Computed values

r²SCAN+rVV10 predicts that rhombohedral Cs$_{3}$Tm$_{3}$NpS$_{8}$ [R$\bar{3}$m] has a nearest neighbours (Np–S) of 2.71 Å, a nearest neighbours (Tm–S) of 2.71 Å and a nearest neighbours (Cs–S) of 3.47 Å.
r2SCAN predicts that tetragonal Ba$_{2}$AuZn$_{3}$In$_{4}$ [P$\bar{4}$m2] has a nearest neighbours (Zn–In) of 2.74 Å, a nearest neighbours (Au–In) of 2.77 Å and a nearest neighbours (Ba–In) of 3.63 Å.
r2SCAN gives rhombohedral LaNi$_{2}$Zn [R$\bar{3}$m] a nearest neighbours (Ni–Zn) of 2.45 Å and a nearest neighbours (La–Ni) of 2.75 Å.
r2SCAN predicts that ThRu4Sb12 [Im-3] has a nearest neighbours (Ru–Sb) of 2.62 Å and a nearest neighbours (Th–Sb) of 3.48 Å.
r²SCAN+rVV10 predicts that monoclinic K$_{5}$AgI$_{6}$ [C2/m] has a nearest neighbours (Ag–I) of 3.15 Å and a nearest neighbours (K–I) of 3.42 Å.
r2SCAN gives tetragonal Sr$_{2}$MgPt$_{3}$Zn$_{4}$ [P$\bar{4}$m2] a nearest neighbours (Pt–Zn) of 2.55 Å, a nearest neighbours (Mg–Zn) of 2.66 Å and a nearest neighbours (Sr–Pt) of 3.20 Å.
r2SCAN predicts that monoclinic YbBeF$_{4}$ [P2$_{1}$/c] has a nearest neighbours (Be–F) of 1.54 Å and a nearest neighbours (Yb–F) of 2.39 Å.
r2SCAN predicts that Ca7TaSi2N9 [P21/m] has a nearest neighbours (Si–N) of 1.72 Å, a nearest neighbours (Ta–N) of 1.89 Å and a nearest neighbours (Ca–N) of 2.34 Å.
r2SCAN gives tetragonal Ti$_{5}$Si$_{2}$P [I4/mcm] a nearest neighbours (Si–Si) of 2.40 Å, a nearest neighbours (Ti–Si) of 2.52 Å and a nearest neighbours (Ti–P) of 2.66 Å.
r2SCAN gives tetragonal Y$_{2}$CoPt$_{4}$Ga$_{3}$ [P$\bar{4}$m2] a nearest neighbours (Pt–Ga) of 2.44 Å, a nearest neighbours (Co–Pt) of 2.53 Å and a nearest neighbours (Y–Pt) of 3.10 Å.
r2SCAN gives VRhPt14 [P4/mmm] a nearest neighbours (V–Pt) of 2.73 Å, a nearest neighbours (Pt–Pt) of 2.74 Å and a nearest neighbours (Rh–Pt) of 2.75 Å.
r2SCAN predicts that hexagonal La$_{2}$Ir$_{7}$Al$_{12}$ [P$\bar{6}$] has a nearest neighbours (Ir–Al) of 2.45 Å and a nearest neighbours (La–Al) of 3.13 Å.
r²SCAN+rVV10 predicts that Ra2SiSe2S2 [P21/m] has a nearest neighbours (Si–S) of 2.12 Å, a nearest neighbours (Si–Se) of 2.28 Å and a nearest neighbours (Ra–S) of 3.28 Å.
r2SCAN predicts that AcAgOS [P4/nmm] has a nearest neighbours (Ac–O) of 2.46 Å and a nearest neighbours (Ag–S) of 2.68 Å.
r2SCAN predicts that LaAu12Al6 [R-3m] has a nearest neighbours (Au–Al) of 2.60 Å and a nearest neighbours (La–Au) of 3.16 Å.
r2SCAN predicts that trigonal Li$_{6}$Hf$_{2}$ZrN$_{6}$ [P$\bar{3}$1m] has a nearest neighbours (Li–N) of 2.06 Å, a nearest neighbours (Hf–N) of 2.23 Å and a nearest neighbours (Zr–N) of 2.24 Å.
r²SCAN+rVV10 gives orthorhombic ordered Sr$_{2.5}$Ca$_{2.5}$Bi$_{3}$ [Amm2] a nearest neighbours (Ca–Bi) of 3.19 Å and a nearest neighbours (Sr–Bi) of 3.26 Å.
r²SCAN+rVV10 predicts that tetragonal Bi$_{2}$O$_{2}$ICl [P4mm] has a nearest neighbours (Bi–O) of 2.32 Å, a nearest neighbours (Bi–Cl) of 3.08 Å and a nearest neighbours (Bi–I) of 3.35 Å.
r2SCAN predicts that trigonal MgSnF$_{6}$ [P312] has a nearest neighbours (Sn–F) of 1.97 Å and a nearest neighbours (Mg–F) of 1.99 Å.
r2SCAN gives orthorhombic ordered ScIn$_{1.5}$Al$_{0.5}$ [Cmmm] a nearest neighbours (Sc–Al) of 2.99 Å, a nearest neighbours (In–In) of 3.01 Å and a nearest neighbours (Sc–In) of 3.01 Å.
r2SCAN gives orthorhombic Y$_{5}$PdGa$_{2}$ [Pbam] a nearest neighbours (Y–Pd) of 2.85 Å and a nearest neighbours (Y–Ga) of 3.02 Å.
r2SCAN predicts that monoclinic Y$_{6}$C$_{2}$PTe$_{3}$ [C2/m] has a nearest neighbours (Y–C) of 2.59 Å, a nearest neighbours (Y–P) of 2.79 Å and a nearest neighbours (Y–Te) of 3.02 Å.
r2SCAN predicts that orthorhombic Rh$_{2}$NiSb [Pmmn] has a nearest neighbours (Rh–Ni) of 2.65 Å and a nearest neighbours (Rh–Sb) of 2.68 Å.
r²SCAN+rVV10 gives triclinic TlHS$_{4}$ [P$\bar{1}$] a nearest neighbours (H–S) of 1.37 Å, a nearest neighbours (S–S) of 2.06 Å and a nearest neighbours (Tl–S) of 3.05 Å.
r2SCAN predicts that monoclinic AgCu$_{4}$(AsO$_{4}$)$_{3}$ [C2/c] has a nearest neighbours (As–O) of 1.68 Å, a nearest neighbours (Cu–O) of 1.91 Å and a nearest neighbours (Ag–O) of 2.50 Å.
r²SCAN+rVV10 gives monoclinic Rb$_{3}$NaAu$_{2}$P$_{2}$ [Pm] a nearest neighbours (Au–P) of 2.40 Å, a nearest neighbours (Na–P) of 3.04 Å, a nearest neighbours (Rb–P) of 3.31 Å and a nearest neighbours (Rb–Na) of 3.43 Å.
r²SCAN+rVV10 gives monoclinic AlHCl$_{4}$ [C2/c] a nearest neighbours (H–Cl) of 1.56 Å and a nearest neighbours (Al–Cl) of 2.30 Å.
r2SCAN predicts that hexagonal Zr$_{5}$Bi$_{3}$S [P6$_{3}$/mcm] has a nearest neighbours (Zr–S) of 2.62 Å and a nearest neighbours (Zr–Bi) of 3.00 Å.
r2SCAN predicts that trigonal Hf$_{3}$GaCN [P$\bar{3}$m1] has a nearest neighbours (Hf–C) of 2.22 Å, a nearest neighbours (Hf–N) of 2.27 Å and a nearest neighbours (Hf–Ga) of 2.87 Å.
r²SCAN+rVV10 predicts that monoclinic YScSe$_{3}$ [C2] has a nearest neighbours (Sc–Se) of 2.69 Å and a nearest neighbours (Y–Se) of 2.80 Å.
r2SCAN predicts that Sc2Pt2InAl3 [Cm] has a nearest neighbours (Pt–Al) of 2.50 Å, a nearest neighbours (Pt–In) of 2.71 Å and a nearest neighbours (Sc–Pt) of 2.72 Å.
r2SCAN predicts that rhombohedral Ba$_{8}$Ni$_{3}$Si$_{43}$ [R32] has a nearest neighbours (Ni–Si) of 2.24 Å, a nearest neighbours (Si–Si) of 2.32 Å and a nearest neighbours (Ba–Si) of 3.22 Å.